Computed values

At the r²SCAN with HSE06's shift level, melt-quenched amorphous (Ta₂O₅)₀.₃₂₆(HfO₂)₀.₄₈₅(Al₂O₃)₀.₁₈₉ (remark: a learned potential made the glass) shows a calculated optical band gap (Tauc) of 4.95 eV and an optical constant n at 633 nm of 2.006.
According to r²SCAN with HSE06's shift, melt-quenched amorphous (SiO₂)₀.₇₃₄(B₂O₃)₀.₁₇₇(Li₂O)₀.₀₈₉ (remark: a learned potential made the glass) has a calculated optical band gap (Tauc) of 7.52 eV and an optical constant n at 633 nm of 1.466.
According to r²SCAN with HSE06's shift, amorphous Si23Ge5Te72 (remark: a learned potential made the glass; this method failed a lab check: Tauc gap, between like materials) has a calculated optical band gap (Tauc) of 0.999 eV.
At the r²SCAN with HSE06's shift level, melt-quenched amorphous Ge₄₄Sb₂₄Se₃₂ (at.%) (remark: a learned potential made the glass; this method failed a lab check: Tauc gap, between like materials) shows a calculated optical band gap (Tauc) of 0.338 eV.
According to r²SCAN with HSE06's shift, melt-quenched amorphous (ZrO₂)₀.₇₃(TiO₂)₀.₁₇(HfO₂)₀.₁ (remark: a learned potential made the glass) has a calculated optical band gap (Tauc) of 4.42 eV and an optical constant n at 633 nm of 2.248.
At the r²SCAN with HSE06's shift level, amorphous La88Hf12 oxide (remark: a learned potential made the glass) shows a calculated optical band gap (Tauc) of 4.95 eV and an optical constant n at 633 nm of 2.088.
At the r²SCAN with HSE06's shift level, melt-quenched amorphous (B₂O₃)₀.₃₀₇(MgO)₀.₂₄₈(ZrO₂)₀.₂₃₅(SiO₂)₀.₂₀₉ (remark: a learned potential made the glass) shows a calculated optical band gap (Tauc) of 5.87 eV and an optical constant n at 633 nm of 1.700.
At the r²SCAN with HSE06's shift level, melt-quenched amorphous (Al₂O₃)₀.₈₈₇(TiO₂)₀.₁₁₃ (remark: a learned potential made the glass) shows a calculated optical band gap (Tauc) of 4.15 eV and an optical constant n at 633 nm of 1.725.
At the r²SCAN with HSE06's shift level, melt-quenched amorphous (ZnO)₀.₅(ZrO₂)₀.₃(HfO₂)₀.₂ (remark: a learned potential made the glass) shows a calculated optical band gap (Tauc) of 4.46 eV and an optical constant n at 633 nm of 2.075.
At the r²SCAN with HSE06's shift level, melt-quenched amorphous Si₀.₈₄Ba₀.₀₆B₀.₀₅Y₀.₀₅O₁.₃₂₈N₀.₃₇₅ (remark: a learned potential made the glass) shows a calculated optical band gap (Tauc) of 5.66 eV and an optical constant n at 633 nm of 1.620.
At the r²SCAN with HSE06's shift level, melt-quenched amorphous (Ta₂O₅)₀.₂₃₅(TeO₂)₀.₇₆₅ (remark: a learned potential made the glass) shows a calculated optical band gap (Tauc) of 3.81 eV and an optical constant n at 633 nm of 2.165.
According to r²SCAN with HSE06's shift, melt-quenched amorphous Ge₁₃As₃₉Se₄₈ (at.%) (remark: a learned potential made the glass; this method failed a lab check: Tauc gap, between like materials) has a calculated optical band gap (Tauc) of 1.40 eV.
According to r²SCAN with HSE06's shift, amorphous Si51Y37P12 oxide (remark: a learned potential made the glass) has a calculated optical band gap (Tauc) of 6.63 eV and an optical constant n at 633 nm of 1.675.
According to r²SCAN with HSE06's shift, amorphous Hf71Si17Al12 oxide (remark: a learned potential made the glass) has a calculated optical band gap (Tauc) of 5.65 eV and an optical constant n at 633 nm of 1.950.
According to r²SCAN with HSE06's shift, melt-quenched amorphous Zr₀.₆₄Si₀.₂Hf₀.₁₆O₁.₅₈₁N₀.₂₇₉ (remark: a learned potential made the glass) has a calculated optical band gap (Tauc) of 4.11 eV and an optical constant n at 633 nm of 2.164.
According to r²SCAN with HSE06's shift, amorphous Al52Zr31Si17 oxide (remark: a learned potential made the glass) has a calculated optical band gap (Tauc) of 5.38 eV and an optical constant n at 633 nm of 1.819.
At the r²SCAN with HSE06's shift level, melt-quenched amorphous (HfO₂)₀.₉₄(SiO₂)₀.₀₆ (remark: a learned potential made the glass) shows a calculated optical band gap (Tauc) of 5.54 eV and an optical constant n at 633 nm of 2.052.
According to r²SCAN with HSE06's shift, melt-quenched amorphous (SiO₂)₀.₆₅₃(MgO)₀.₃₁₁(B₂O₃)₀.₀₃₆ (remark: a learned potential made the glass) has a calculated optical band gap (Tauc) of 6.41 eV and an optical constant n at 633 nm of 1.540.
According to r²SCAN with HSE06's shift, melt-quenched amorphous (HfO₂)₀.₇₈(ZrO₂)₀.₁₂(TiO₂)₀.₁ (remark: a learned potential made the glass) has a calculated optical band gap (Tauc) of 4.37 eV and an optical constant n at 633 nm of 2.134.
At the r²SCAN with HSE06's shift level, amorphous Ta51Zn38La11 oxide (remark: a learned potential made the glass) shows a calculated optical band gap (Tauc) of 4.85 eV and an optical constant n at 633 nm of 2.063.
According to r²SCAN with HSE06's shift, melt-quenched amorphous (HfO₂)₀.₈₃₂(La₂O₃)₀.₀₈₁(ZrO₂)₀.₀₈₆ (remark: a learned potential made the glass) has a calculated optical band gap (Tauc) of 5.45 eV and an optical constant n at 633 nm of 2.078.
According to r²SCAN with HSE06's shift, amorphous Hf74Sc19Zr7 oxynitride with 38% N (remark: a learned potential made the glass) has a calculated optical band gap (Tauc) of 3.50 eV and an optical constant n at 633 nm of 2.392.
According to r²SCAN with HSE06's shift, melt-quenched amorphous (Ta₂O₅)₀.₄₂₉(PbO)₀.₅₇₁ (remark: a learned potential made the glass) has a calculated optical band gap (Tauc) of 4.22 eV and an optical constant n at 633 nm of 2.176.
According to r²SCAN with HSE06's shift, melt-quenched amorphous Ge₂₆Te₁₈Se₅₆ (at.%) (remark: a learned potential made the glass; this method failed a lab check: Tauc gap, between like materials) has a calculated optical band gap (Tauc) of 1.29 eV.